Calculated properties

amorphous InGaZnO4 of low density (4.75 g/cm³), In atom (bonded to 5 O; 3.84 Å from the defect) at an O vacancy (charge 0; the missing O was bonded to 2 In and 1 Ga; nearest metals Ga at 1.9 Å, In at 1.9 Å, In at 2.4 Å, Zn at 3.3 Å and Zn at 3.4 Å); HSE06 on r²SCAN geometries (remark: such values missed their lab check, which had only other elements; a learned potential made the glass; the structure isn't a minimum in HSE06; the sign means little, as η is near 1); ¹¹⁵In NMR quadrupolar coupling parameter C_Q 271 MHz
uncovered (111) face of rhodium, F atom (bonded to 3 Rh of the surface; one of 2 alike) of reacted F2 (split into 2 × F (on Rh)), 1.01 nm⁻² coverage; r²SCAN ΔSCF on r²SCAN+rVV10 geometries (remark: its lab check passed, but had no case like this; other products may be lower); F 1s core-electron binding energy (CEBE) from E<sub>F</sub> on a scale anchored to one measured line 682.70 eV
gas-phase protolysis Pt(MeCp)(CH3)3 + N2H4 → Pt(NH2NH)(MeCp)(CH3)2 + CH4; transition-state theory with Eckart tunneling on ωB97M-V//ωB97X-D3(BJ) (remark: this method missed its lab check on rates); common logarithm of the high-pressure limiting rate coefficient in cm³ molecule⁻¹ s⁻¹ at 100 °C -40.3; common logarithm of the high-pressure limiting rate coefficient in cm³ molecule⁻¹ s⁻¹ at 200 °C -35.2; common logarithm of the high-pressure limiting rate coefficient in cm³ molecule⁻¹ s⁻¹ at 300 °C -31.7; common logarithm of the high-pressure limiting rate coefficient in cm³ molecule⁻¹ s⁻¹ at 400 °C -29.2
the gas-phase reaction YF3 + H2O → YF2(OH) + HF; PBE0-D3(BJ) (remark: not checked against measurements); reaction enthalpy change, ΔH<sub>rxn</sub> (298 K) 54.4 kJ mol⁻¹; ΔS<sub>rxn</sub> at 298 K and 1 bar 4 J/(mol K)
clean TiN(100), surface Ti atom (bonded to 5 N, and to O of the adsorbate; 0.1 Å below the adsorbate-free surface's top heavy atom; one of 2 alike) beside reacted CF3COOH (split into C2F3O2 (on Ti) and H (on N)), 0.86 nm⁻² coverage; r²SCAN ΔSCF on r²SCAN+rVV10 geometries (remark: its lab check passed, but had no case like this; its calibration, in a metal, may not carry over; other products may be lower); Ti 2p3/2 core-electron binding energy (CEBE) from E<sub>F</sub> on a scale anchored to one measured line 454.95 eV
a-In-Zn-O (cation ratio In:Zn = 1:1), O atom (bonded to 2 In and 1 Zn at 1.96 to 2.14 Å), defect-free, melt-quenched sample 1; LAK on r²SCAN geometries (remark: such values missed their lab check; a learned potential made the glass); nuclear quadrupole coupling constant C_Q of ¹⁷O 3.93 MHz
clean Ru(0001) single-crystal surface, ordered monolayer of the alcohol C8H18O (R-OH → RO* + ½ H2, R = octyl), 5.29 molecules/nm², 1 per cell; rev-vdW-DF2 (remark: this kind of calculation missed its lab check); adlayer thickness from the outermost atom of the uncoated surface to that of the adsorbates, disregarding hydrogen 10.8 Å
t-phase HfO<sub>2</sub> (P42/nmc) with 3.12% Mg (cation-site basis) and 1.56% compensating O vacancies (O-site basis), on a (111) polar-phase template at 0% epitaxial strain, in its own energetically favored orientation, one Hf<sub>31</sub>MgO<sub>63</sub> quasirandom configuration; HSE06 on r²SCAN+rVV10 geometries (remark: not checked against measurements; the tetragonal cell is distorted, and is tetragonal only on average); calculated energy band gap (counting any defect levels) 6.02 eV
AlMe2Cl adsorbed on GaN(0001), with three Cl for every four top Ga atoms, coverage 0.95 per nm², reacted: split into AlCH3Cl2 (with Cl from the surface, unbound) and CH3 (on Ga), 1 Al-C bond opened; RPBE-D3//r²SCAN+rVV10 (remark: not checked against measurements; the slab has an unscreened polarization field; counts from the monomer, though the vapour can be largely dimers; other products may be lower); E<sub>ads</sub> for reactive adsorption from the gas phase (negative if exothermic) -0.84 eV
S/m-ZrO<sub>2</sub>(-111), hydroxylated, 4.5 bridging OH nm⁻², adsorbate density 0.75 nm^-2; RPBE-D3//r²SCAN+rVV10 (remark: not checked against measurements); ΔE<sub>ads</sub> (negative means binding) -2.00 eV
amorphous multicomponent oxide with In, Ga and Zn cations in a mole ratio of 3:1:1, O atom (bonded to 2 In and 1 Ga; to 3 In and 1 Ga without the defect; 3.34 Å from the defect) at an O vacancy holding one H (charge -1; as H on metal; the missing O was bonded to 2 In and 1 Ga; nearest metals Ga at 1.9 Å, In at 2.2 Å, In at 2.5 Å, In at 3.5 Å and In at 3.7 Å); LAK on r²SCAN geometries (remark: such values missed their lab check; a learned potential made the glass; it may ionize in a larger cell; metals trap two of the electrons, and in HSE06 such forms are almost never as stable as charge +1); nuclear quadrupole coupling constant C_Q of ¹⁷O 4.12 MHz
gallium-doped zinc blende Al<sub>0.75</sub>Sc<sub>0.25</sub>N, 50 at.% on the cation sublattice, zero stress, one Ga<sub>24</sub>Sc<sub>12</sub>Al<sub>12</sub>N<sub>48</sub> special quasirandom structure (SQS); DFT (PBEsol); lattice constant a 4.555 Å